Task: estimate the r2SCAN result for the neutral v<sub>In</sub> defect (site 3 of 3) in In<sub>8</sub>RhCa<sub>2</sub> [P4/mmm, no. 123] (periodic cell with 33 atoms).
Answer: mean outward relaxation of the nearest neighbours around the defect -0.127 angstrom and greatest distance moved by any host atom 1.437 angstrom

Q: What does r2SCAN give for the neutral P<sub>Al</sub> defect (site 1 of 4) in Al<sub>4</sub>In<sub>2</sub>PSb<sub>5</sub> [P1, no. 1] (periodic cell with 24 atoms)?
A: The mean outward relaxation of the nearest neighbours around the defect is 0.032 angstrom and the greatest distance moved by any host atom is 0.072 angstrom.

Task: estimate the r2SCAN result for the neutral v<sub>Cd</sub> defect (site 2 of 4) in ZnCd<sub>4</sub>SeTe<sub>4</sub> [Cm, no. 8] (periodic cell with 30 atoms).
Answer: mean outward relaxation of the nearest neighbours around the defect -0.176 angstrom and greatest distance moved by any host atom 0.322 angstrom

Task: estimate the r2SCAN+D3(BJ) result for a neutral Te vacancy (site 1 of 3) in Sb2SSeTe [P1] (30-atom cell).
Answer: mean outward relaxation of the nearest neighbours around the defect -0.205 angstrom and greatest distance moved by any host atom 0.565 angstrom

Task: estimate the r2SCAN result for the neutral v<sub>Ba</sub> defect in Ca<sub>3</sub>BaSe<sub>4</sub> [P4/mmm, no. 123] (periodic cell with 32 atoms).
Answer: mean outward relaxation of the nearest neighbours around the defect -0.051 angstrom and greatest distance moved by any host atom 0.082 angstrom

Q: What does r2SCAN give for the neutral v<sub>N</sub> defect (site 5 of 5) in Ga<sub>8</sub>N<sub>7</sub>P [Cm, no. 8] (periodic cell with 32 atoms)?
A: The mean outward relaxation of the nearest neighbours around the defect is -0.037 angstrom and the greatest distance moved by any host atom is 0.207 angstrom.

Task: estimate the r2SCAN result for a neutral Nb vacancy (4-fold site) in Nb5S2 [I4/mmm] (35-atom cell).
Answer: mean outward relaxation of the nearest neighbours around the defect -0.046 angstrom and greatest distance moved by any host atom 0.109 angstrom

Task: estimate the r2SCAN+rVV10 result for a neutral Se vacancy (site 3 of 7) in NbW3Se7Te [P3m1] (48-atom cell).
Answer: mean outward relaxation of the nearest neighbours around the defect -0.071 angstrom and greatest distance moved by any host atom 0.079 angstrom

Q: What does r2SCAN+D3(BJ) give for the neutral Ti<sub>Sn</sub> defect (site 2 of 3) in Sn<sub>3</sub>TiS<sub>2</sub>Se<sub>6</sub> [P3m1, no. 156] (periodic cell with 36 atoms)?
A: The mean outward relaxation of the nearest neighbours around the defect is -0.098 angstrom and the greatest distance moved by any host atom is 0.145 angstrom.

Q: What does r2SCAN give for the neutral v<sub>K</sub> defect (site 2 of 2) in NaK<sub>2</sub>SbO<sub>4</sub> [I-4, no. 82] (periodic cell with 32 atoms)?
A: The mean outward relaxation of the nearest neighbours around the defect is 0.121 angstrom and the greatest distance moved by any host atom is 0.470 angstrom.

Q: What does r2SCAN give for a neutral Cs vacancy in Cs2Li2ThSe4 [C2/m] (27-atom cell)?
A: The mean outward relaxation of the nearest neighbours around the defect is 0.024 angstrom and the greatest distance moved by any host atom is 0.175 angstrom.

Task: estimate the r2SCAN result for the neutral v<sub>Nb</sub> defect in Ti<sub>2</sub>WNbC<sub>4</sub> [R-3m, no. 166] (periodic cell with 32 atoms).
Answer: mean outward relaxation of the nearest neighbours around the defect 0.050 angstrom and greatest distance moved by any host atom 0.062 angstrom

Q: What does r2SCAN give for the neutral Ga<sub>P</sub> defect (site 2 of 2) in Al<sub>5</sub>GaP<sub>3</sub>Sb<sub>3</sub> [Pmm2, no. 25] (periodic cell with 24 atoms)?
A: The mean outward relaxation of the nearest neighbours around the defect is 0.066 angstrom and the greatest distance moved by any host atom is 0.127 angstrom.

Q: What does r2SCAN give for the neutral Rh<sub>Pt</sub> defect in ZnPtRhSc [F-43m, no. 216] (periodic cell with 32 atoms)?
A: The mean outward relaxation of the nearest neighbours around the defect is -0.029 angstrom and the greatest distance moved by any host atom is 0.035 angstrom.

Q: What does r2SCAN give for the neutral v<sub>C</sub> defect (site 2 of 3) in Ge<sub>4</sub>Si<sub>5</sub>C<sub>3</sub> [P3m1, no. 156] (periodic cell with 36 atoms) (remark: doubtful: the result may have an error that comes from the set-up or the analysis)?
A: The mean outward relaxation of the nearest neighbours around the defect is 0.339 angstrom.

Q: What does r2SCAN give for the neutral v<sub>Pd</sub> defect (next to 1 Au, 8 Pd and 3 Pt) in Au<sub>2</sub>Pd<sub>6</sub>Pt [C2/m, no. 12] (periodic cell with 36 atoms)?
A: The mean outward relaxation of the nearest neighbours around the defect is -0.054 angstrom and the greatest distance moved by any host atom is 0.097 angstrom.

Q: What does r2SCAN give for a neutral Sn vacancy (9-fold site) in Y3NiSn5 [P31m] (27-atom cell)?
A: The mean outward relaxation of the nearest neighbours around the defect is -0.107 angstrom and the greatest distance moved by any host atom is 0.284 angstrom.

Task: estimate the r2SCAN result for the neutral v<sub>Ni</sub> defect (next to 2 Pt and 6 Sn) in Sn<sub>4</sub>Ni<sub>3</sub>Pt<sub>2</sub> [P3m1, no. 156] (periodic cell with 36 atoms).
Answer: mean outward relaxation of the nearest neighbours around the defect -0.014 angstrom and greatest distance moved by any host atom 0.064 angstrom

Q: What does r2SCAN give for a neutral O vacancy in VGeO4 [I-4] (30-atom cell)?
A: The mean outward relaxation of the nearest neighbours around the defect is -0.290 angstrom and the greatest distance moved by any host atom is 0.520 angstrom.

Q: What does r2SCAN give for the neutral Al<sub>La</sub> defect in Al<sub>2</sub>La<sub>6</sub>O [Fm-3m, no. 225] (periodic cell with 36 atoms)?
A: The mean outward relaxation of the nearest neighbours around the defect is -0.673 angstrom and the greatest distance moved by any host atom is 0.673 angstrom.

Task: estimate the r2SCAN result for the neutral v<sub>Rh</sub> defect (site 2 of 2) in ZnRh<sub>2</sub>Ir [I-4m2, no. 119] (periodic cell with 32 atoms).
Answer: mean outward relaxation of the nearest neighbours around the defect -0.027 angstrom and greatest distance moved by any host atom 0.086 angstrom

Task: estimate the r2SCAN result for a neutral Pt-on-Rh antisite in Ca6RhPt [P-31c] (32-atom cell).
Answer: mean outward relaxation of the nearest neighbours around the defect 0.043 angstrom and greatest distance moved by any host atom 0.044 angstrom

Task: estimate the HSE06 result for the neutral v<sub>As</sub> defect in Al<sub>5</sub>P<sub>3</sub>As<sub>2</sub> [C2, no. 5] (periodic cell with 30 atoms).
Answer: mean outward relaxation of the nearest neighbours around the defect -0.240 angstrom and greatest distance moved by any host atom 0.409 angstrom

Q: What does r2SCAN give for the neutral Ga<sub>As</sub> defect (site 3 of 4) in AlGa<sub>6</sub>As<sub>7</sub> [Imm2, no. 44] (periodic cell with 28 atoms)?
A: The mean outward relaxation of the nearest neighbours around the defect is 0.007 angstrom and the greatest distance moved by any host atom is 0.074 angstrom.